## Zr4CN3 (space group Pmmm)
MACE-MPA-0 (machine-learned potential) results
Hill shear modulus: 156.9 GPa
isotropic Young's modulus in the Voigt–Reuss–Hill (VRH) scheme: 389.5 GPa

## MnCuB8 (space group C2/m)
PET-OMat-S (machine-learned potential) results
Hill shear modulus: 125.4 GPa
isotropic Young's modulus in the Voigt–Reuss–Hill (VRH) scheme: 315.4 GPa

## In2Ga3BSb6 (space group P3m1)
PET-MAD-S 1.6 (machine-learned potential) results
Hill shear modulus: 26.49 GPa
isotropic Young's modulus in the Voigt–Reuss–Hill (VRH) scheme: 67.31 GPa
elastic modulus C11: 83.13 GPa
elastic modulus C12: 29.00 GPa
elastic modulus C13: 27.84 GPa
elastic modulus C33: 107.0 GPa

## CoPtCu (space group P3m1)
EAM (force field) results
Hill shear modulus: 50.06 GPa
isotropic Young's modulus in the Voigt–Reuss–Hill (VRH) scheme: 136.7 GPa
elastic modulus C11: 265.9 GPa
elastic modulus C12: 144.3 GPa
elastic modulus C13: 112.2 GPa
elastic modulus C33: 258.4 GPa

## NaLi5Sb2 (space group P3m1)
PET-OMat-S+D3(BJ) (machine-learned potential) results
Hill shear modulus: 23.00 GPa
isotropic Young's modulus in the Voigt–Reuss–Hill (VRH) scheme: 54.65 GPa
elastic modulus C11: 72.48 GPa
elastic modulus C12: 14.05 GPa
elastic modulus C13: 6.00 GPa
elastic modulus C33: 66.54 GPa

## Sc3InN4 (space group I4/mmm)
PET-MAD-S 1.6 (machine-learned potential) results
Hill shear modulus: 138.5 GPa
isotropic Young's modulus in the Voigt–Reuss–Hill (VRH) scheme: 333.9 GPa
elastic modulus C11: 351.0 GPa
elastic modulus C12: 103.6 GPa
elastic modulus C13: 113.5 GPa
elastic modulus C33: 339.3 GPa

## W3Ta (space group P2/m)
PET-MAD-S 1.6 (machine-learned potential) results
Hill shear modulus: 104.8 GPa
isotropic Young's modulus in the Voigt–Reuss–Hill (VRH) scheme: 269.8 GPa
isotropic Poisson ratio (VRH): 0.287
polycrystalline P-wave velocity: 4.349 km/s
polycrystalline shear wave velocity: 2.377 km/s
Debye temperature derived from elastic moduli: 310.6 K

## zinc-blende SiGe
MACE-MPA-0 (machine-learned potential) results
Hill shear modulus: 42.90 GPa
isotropic Young's modulus in the Voigt–Reuss–Hill (VRH) scheme: 108.1 GPa
E − E(Pmm2): 9.94 meV per atom

## CaF2 (space group Fm-3m)
WC results
Hill shear modulus: 42.21 GPa
isotropic Young's modulus in the Voigt–Reuss–Hill (VRH) scheme: 108.9 GPa
elastic modulus C11: 166.4 GPa
elastic modulus C12: 46.28 GPa
elastic modulus C44: 33.22 GPa
measured: shear modulus = 42.7 GPa, Young's modulus = 98.6 GPa, C11 = 165 GPa (293 K), C12 = 45 GPa, C44 = 33.9 GPa (fluorite, single crystal, 298 K)

## Cd4ZnO5 (space group R-3m)
SevenNet-l3i5 (machine-learned potential) results
Hill shear modulus: 37.70 GPa
isotropic Young's modulus in the Voigt–Reuss–Hill (VRH) scheme: 103.4 GPa
elastic modulus C11: 176.1 GPa
elastic modulus C12: 115.7 GPa
elastic modulus C13: 103.5 GPa
elastic modulus C33: 206.3 GPa

## NaAuCl2 (space group P4/mmm)
PET-OMat-S (machine-learned potential) results
Hill shear modulus: 4.73 GPa
isotropic Young's modulus in the Voigt–Reuss–Hill (VRH) scheme: 13.60 GPa
elastic modulus C11: 42.10 GPa
elastic modulus C12: 27.32 GPa
elastic modulus C13: 34.08 GPa
elastic modulus C33: 56.02 GPa

## W6Mo (space group Fmmm)
PET-OMat-S (machine-learned potential) results
Hill shear modulus: 138.5 GPa
isotropic Young's modulus in the Voigt–Reuss–Hill (VRH) scheme: 357.9 GPa
isotropic Poisson ratio (VRH): 0.292
polycrystalline P-wave velocity: 5.168 km/s
polycrystalline shear wave velocity: 2.801 km/s
Debye temperature derived from elastic moduli: 368.4 K

## Y2Sc5GaN8 (space group P4/mmm)
DFT-PBEsol results
Hill shear modulus: 136.6 GPa
isotropic Young's modulus in the Voigt–Reuss–Hill (VRH) scheme: 332.6 GPa
elastic modulus C11: 363.4 GPa
elastic modulus C12: 95.34 GPa
elastic modulus C13: 115.5 GPa
elastic modulus C33: 389.5 GPa

## Ca2TiCrO6 (space group P4/mmm)
PET-OMat-S (machine-learned potential) results
Hill shear modulus: 81.97 GPa
isotropic Young's modulus in the Voigt–Reuss–Hill (VRH) scheme: 211.7 GPa
elastic modulus C11: 262.7 GPa
elastic modulus C12: 121.8 GPa
elastic modulus C13: 124.6 GPa
elastic modulus C33: 254.0 GPa

## GaAl2As2Sb (space group Imm2)
MACE-MPA-0+D3(BJ) (machine-learned potential) results
Hill shear modulus: 31.30 GPa
isotropic Young's modulus in the Voigt–Reuss–Hill (VRH) scheme: 82.09 GPa

## HfRuSi (space group F-43m)
MACE-MPA-0 (machine-learned potential) results
Hill shear modulus: 46.76 GPa
isotropic Young's modulus in the Voigt–Reuss–Hill (VRH) scheme: 126.9 GPa
elastic modulus C11: 224.0 GPa
elastic modulus C12: 110.2 GPa
elastic modulus C44: 41.01 GPa
isotropic Poisson ratio (VRH): 0.357